First-principles data

Compound  Symmetry  Method  Result  observed
In6TeO12  R-3  r²SCAN  density 7.16 g/cm^3; formation energy with respect to competing phases 4 meV/atom; cohesive energy per atom 4.39 eV atom⁻¹  -
RuSb3O7  C2  r²SCAN  density 6.44 g/cm^3; formation energy with respect to competing phases 187 meV/atom; cohesive energy per atom 4.28 eV atom⁻¹  -
AlSiCN  P3m1  r²SCAN  density 3.25 g/cm^3; formation energy with respect to competing phases 40 meV/atom; cohesive energy per atom 6.09 eV atom⁻¹  -
InAsTe3  R3m  r2SCAN+rVV10  density 5.84 g/cm^3; formation energy with respect to competing phases 62 meV/atom; cohesive energy per atom 2.80 eV atom⁻¹  -
Sr4RuO6  R-3c  r²SCAN  density 5.59 g/cm^3; formation energy with respect to competing phases -2 meV/atom; cohesive energy per atom 5.35 eV atom⁻¹  -
Na2Sr2Ag15  R-3m  GGA-PBEsol  density 8.10 g/cm^3; formation energy with respect to competing phases 6 meV/atom; DOS at the Fermi level 0.28 per eV per atom  -
spinel CoRh2O4  -  r2SCAN+U  density 7.04 g/cm^3; formation energy with respect to competing phases -44 meV/atom  -
CuAlGeSe4  I-4  r2SCAN+rVV10  density 4.95 g/cm^3; formation energy with respect to competing phases -13 meV/atom; cohesive energy per atom 3.81 eV atom⁻¹  CuAlGeSe4 (tetragonal): density 4.76 g/cm³ (calculated from lattice parameters, X-ray)